First-principles data

Q: What does rVV10 give for lanthanum at the hafnium position in HfSe₃ (space group P2₁/m) (1 out of 8)?
A: The density of states N(E) averaged over approximately EF ± 0.4 eV is 0.310 states/eV per atom.

Q: What does r²SCAN-L give for TiCr₂ (space group Fd-3m)?
A: The density of states N(E) averaged over approximately EF ± 0.4 eV is 0.680 states/eV per atom.

Q: What does BEEF-vdW give for MnFe₉Co₂ (space group P4/mmm)?
A: The density of states N(E) averaged over approximately EF ± 0.4 eV is 0.958 states/eV per atom, the degree of spin polarisation around EF is 3.17 % and the max. atomic spin moment ms is 2.860 μB.

Task: estimate the PBEsol result for aluminum at the zinc position (site 2 of 3) in Ba₂Zn₄In₃Sn (space group P-4m2) (1 out of 16).
Answer: density of states N(E) averaged over approximately EF ± 0.4 eV 0.408 states/eV per atom

Task: estimate the PBEsol result for sulfur at the nitrogen position (site 1 of 4) in InAl₂N₂As (space group Cm) (1 out of 12).
Answer: density of states N(E) averaged over approximately EF ± 0.4 eV 0.090 states/eV per atom

Task: estimate the r2SCAN result for Ir₂Rh (space group Immm).
Answer: density of states N(E) averaged over approximately EF ± 0.4 eV 0.985 states/eV per atom

Q: What does r²SCAN+SOC give for a neutral missing hafnium atom in Hf₆C (space group P-31m) (simulation box of 28 atoms)?
A: The density of states N(E) averaged over approximately EF ± 0.4 eV is 0.785 states/eV per atom.

Q: What does r2SCAN give for Mg₂Si (space group P-62m)?
A: The density of states N(E) averaged over approximately EF ± 0.4 eV is 0.199 states/eV per atom.

Q: What does PBEsol+D3(BJ) give for bismuth at the tin position in Au₃SnSb₂ (space group I4/mmm) (1 out of 5)?
A: The density of states N(E) averaged over approximately EF ± 0.4 eV is 0.416 states/eV per atom.

Task: estimate the r²SCAN-L result for a neutral Ga vacancy (5-fold site) in SrAg3Ga9 (space group P-1) (26-atom cell) (remark: doubtful: a label or description may not fit the structure that was computed).
Answer: density of states N(E) averaged over approximately EF ± 0.4 eV 0.331 states/eV per atom

Q: What does AM05 give for TaPtSSe3 (space group P3m1)?
A: The density of states N(E) averaged over approximately EF ± 0.4 eV is 0.340 states/eV per atom.

Task: estimate the PBEsol result for a neutral missing manganese atom in Mn₂Al₅ (space group R-3m) (simulation box of 28 atoms).
Answer: density of states N(E) averaged over approximately EF ± 0.4 eV 0.464 states/eV per atom

Q: What does HSE06 give for silver at the copper position in SrCu₂Si₂ (space group I4/mmm) (1 out of 10)?
A: The density of states N(E) averaged over approximately EF ± 0.4 eV is 0.272 states/eV per atom.

Task: estimate the LDA result for Sn substituting for Ta (11-fold site) in α-Ta5Si3 (space group I4/mcm) (10% Sn).
Answer: density of states N(E) averaged over approximately EF ± 0.4 eV 0.402 states/eV per atom

Q: What does HSE06 give for La₁₃Zn₂ (space group P-1)?
A: The density of states N(E) averaged over approximately EF ± 0.4 eV is 1.100 states/eV per atom.

Task: estimate the HSE06 result for a neutral missing copper atom in RhPtCu₂ (space group P4/mmm) (simulation box of 32 atoms).
Answer: density of states N(E) averaged over approximately EF ± 0.4 eV 0.933 states/eV per atom